| formula | symmetry | case | theory | remark | result |
|---|---|---|---|---|---|
| Ta$_{2}$NbIr | P4$_{2}$/mmc, no. 131 | - | DFT (LDA) | - | density of states within about 0.4 eV of the Fermi level 0.657 states/eV per atom |
| Ta$_{5}$Ru$_{6}$Pt | C2/m, no. 12 | V$_{\mathrm{Ta}}^{0}$ (site 2 of 3), 24-atom host supercell | HSE12 | - | density of states within about 0.4 eV of the Fermi level 0.362 states/eV per atom |
| Ta$_{5}$Mo | P4/mmm, no. 123 | O$_{\mathrm{i}}^{0}$, 24-atom host supercell | hybrid DFT (HSE06) | - | density of states within about 0.4 eV of the Fermi level 0.804 states/eV per atom |
| Mo$_{2}$Ir$_{3}$Co$_{3}$ | Pm, no. 6 | Ir$_{\mathrm{Co}}^{0}$ (site 1 of 3), 32-atom host supercell | DFT (r2SCAN) | - | density of states within about 0.4 eV of the Fermi level 0.584 states/eV per atom; spin polarisation near the Fermi level 8.94 %; net spin moment of the cell 13.19 μB; largest spin moment on one atom 1.478 μB |
| Nb2VWC3 | R3m | neutral V vacancy, 28-atom cell | r²SCAN+D3(BJ)-ATM+SOC | - | density of states within about 0.4 eV of the Fermi level 0.439 states/eV per atom |
| Mn5FeC2 | Pmn21 | - | MVS | - | density of states within about 0.4 eV of the Fermi level 1.140 states/eV per atom |
| Zr$_{5}$Sn$_{3}$S | P6$_{3}$/mcm, no. 193 | V$_{\mathrm{S}}^{0}$, 36-atom host supercell | hybrid DFT (HSE06) | doubtful: the average over energy may be far from the value at the Fermi level itself, and can even change the other way | density of states within about 0.4 eV of the Fermi level 0.397 states/eV per atom |
| HfRh$_{6}$Ge$_{3}$P | P$\bar{6}$m2, no. 187 | Ga$_{\mathrm{Ge}}$, 1 of 9 replaced | DFT (PBEsol) | - | density of states within about 0.4 eV of the Fermi level 0.455 states/eV per atom |
| Pd3Te2 | R32 | - | DFT (r2SCAN) | - | density of states within about 0.4 eV of the Fermi level 0.368 states/eV per atom |
| Ta$_{4}$CrMo$_{5}$C$_{4}$N$_{6}$ | P3m1, no. 156 | distant pair | hybrid DFT (HSE06) | - | density of states within about 0.4 eV of the Fermi level 0.190 states/eV per atom |
| Ta$_{12}$V | R$\bar{3}$m, no. 166 | - | SCAN+rVV10 | - | density of states within about 0.4 eV of the Fermi level 0.872 states/eV per atom |
| UPd2Ga | Pnma | - | DFT (r2SCAN) | - | density of states within about 0.4 eV of the Fermi level 0.970 states/eV per atom; spin polarisation near the Fermi level 54.89 %; largest spin moment on one atom 2.452 μB |
| V11Mo | Immm | neutral V vacancy (site 1 of 5), 24-atom cell | hybrid DFT (HSE06) | - | density of states within about 0.4 eV of the Fermi level 1.077 states/eV per atom |
| Y2CoZn | Fm-3m | neutral Co-on-Zn antisite, 32-atom cell | r²SCAN+rVV10 | - | density of states within about 0.4 eV of the Fermi level 0.609 states/eV per atom; spin polarisation near the Fermi level 3.49 %; net spin moment of the cell 5.54 μB; largest spin moment on one atom 1.528 μB |
| vanadium digermanide (VGe$_{2}$) | P6$_{2}$22, no. 180 | - | DFT (r2SCAN) | - | density of states within about 0.4 eV of the Fermi level 0.495 states/eV per atom |
| TiZnGa | P$\bar{6}$m2, no. 187 | Ga$_{\mathrm{Zn}}^{0}$, 36-atom host supercell | DFT (r2SCAN) | - | density of states within about 0.4 eV of the Fermi level 0.429 states/eV per atom |